- cubic RbBH4 in F-43m, (001) face, t_film = 7.0 Å: DFT-PBE ionization energy 6.6 eV
- TiSn2S6 in C2/m: DFT-r2SCAN orientationally averaged effective hole mass (harmonic average) 0.511 m₀
- RhCo in P-6m2: SevenNet-l3i5 (machine-learned potential) B0 184 GPa
- CdZn2Te2Se in P3m1: HSE06@PBE calculated E_gap 0.8 eV
- K2Li2HfTiN4 in I-42m: DFT-PBE electron effective mass m* 0.73 m₀
- NiPt3GeSi3 in Pm: DFT-PBE average nearest-neighbor distance around Ni (CN = 10) 2.613 Å, average nearest-neighbor distance around Pt (CN = 10) 2.692 Å
- CoNi2Si6 in Immm, As_Si (next to 2 Co and 2 Ni), 1 out of 24: DFT-PBE average DOS within approximately ±0.4 eV of the Fermi level 0.200 states/eV per atom
- ordered Ta0.5Nb0.5P in P-6m2, (11-20) face, t_film = 5.0 Å: DFT-PBE surface formation energy 2.3 J m-2
- NaFeO2 in P41212, Li_i[0], 32-site supercell: PBE0 (remark: doubtful) calculated max. energy gap near EF 1.839 eV
- SnPtS2Se2 in P2/m: PBE0@PBE calculated smallest direct gap 1.676 eV
- Sn4Ge2HfSiO16 in Fmmm: MACE-MPA-0 (machine-learned potential) G_VRH 97.90 GPa, Hill-averaged Young's modulus 250.6 GPa, max. Γ phonon freq. (computed cell) 782.1 cm^-1, enthalpy of mixing ΔH_mix from the Pmmm end members Sn2GeSiO8 and Sn2GeHfO8 -22.89 meV/atom, Poisson's ratio (Voigt–Reuss–Hill average) 0.280, polycrystalline longitudinal sound velocity 6.939 km s⁻¹
- Li4MnFe3As4O16 in Pm: DFT-PBE (remark: not the ground state) volume per atom 12 Å3/atom
- LiSbTe2 in P-421m, (100) face, t_film = 7.3 Å: DFT-PBEsol ionization energy 5.1 eV
- Ti2CO2 in I-4m2: optB88-vdW volume per atom 13 Å3/atom
- ordered W0.5Mo0.5Si2, (100) surface slab, ~8 Å thick ({001} of the parent tetragonal lattice), outermost Si replaced by As: WC average DOS within approximately ±0.2 eV of the Fermi level 0.726 states/eV per atom
- RbAuS in Cmcm, (100) face, t_film = 13.2 Å: PW91 electron affinity χ 2.4 eV